Computed values

| crystal | case | functional | remark | result |
|---|---|---|---|---|
| amorphous GeS2 | one Xe atom, at one cell's bottleneck, centred 2.59 Å from the nearest atom of the undisturbed glass, closest contact Xe to S 3.30 Å | r²SCAN+rVV10 | a learned potential made the glass; the top is approximate, as no saddle converged | jump distance 5.4 angstrom; maximum net host-atom displacement Δr_max for the jump 0.6 angstrom; ΔE‡ for that one hop from the shallower to the deeper site (coarser settings) 0.66 eV; single-hop migration barrier from the deeper site (coarser settings) 0.83 eV |
| amorphous SiO2 with 4.1 OH per nm² | etch step (*O)2Si(OH)2 + H2O(g) + H2O(g) → (*O)Si(OH)3 + *OH + H2O(g) (H2O breaking the Si-O back bond, with a second H2O as the proton's relay), at a site where one Si atom starts bonded to O at 1.60, O at 1.63, O at 1.64, O at 1.64 Å, 1.45 nm² cell | rev-vdW-DF2//r²SCAN+rVV10 | not checked against measurements; a better way to the gas may need less; one patch of a glass that a learned potential made; one site of one small amorphous model; the surface is metastable, as it has a lower form | ΔE_des of the gaseous product 0.69 eV |
| OH-terminated 4H-SiC(0001) (one OH per surface Si atom) | band of the antisymmetric Mo-O stretch of O bonded to Mo (mixed with the Si-O stretch of O bonded to Mo and Si; one mode per cell) at the reacting site after the step O-H* + MoO2Cl2 → O-MoO2Cl* + HCl, cell area 1.0 nm² | rev-vdW-DF2 | an idealized termination; the product may have lower forms | average interatomic distance in the bonds that stretch 1.697 angstrom |
| reaction NiCp2(g) + CH3CH(CH3)OH(g) → Ni(s) + 2 CpH(g) + CH3C(CH3)O(g) | - | optB88-vdW//rev-vdW-DF2 | this method missed its lab check, putting depositions too far uphill | electronic energy of reaction -0.23 eV; Gibbs reaction energy at 200 °C, all gases at 1 bar each -1.15 eV; Gibbs reaction energy at 300 °C, all gases at 1 bar each -1.32 eV; Gibbs reaction energy at 400 °C, all gases at 1 bar each -1.49 eV |